{"formula": "amorphous InGaZnO4 of low density (5.24 g/cm³)", "case": "In atom (bonded to 6 O; 3.86 Å from the defect) at an O vacancy (charge 0; the missing O was bonded to 1 In, 2 Ga and 1 Zn; nearest metals Zn at 1.7 Å, Ga at 1.8 Å, Ga at 1.9 Å, In at 2.5 Å and Zn at 3.7 Å)", "xc": "r2SCAN", "remark": "not checked against measurements; a learned potential made the glass; with the core hole its sign may differ", "initial-state In 1s core-level binding energy shift relative to the In average in the defect-free film [eV]": -0.21, "change in the atom's initial-state In 1s binding energy on introducing the defect [eV]": -0.26}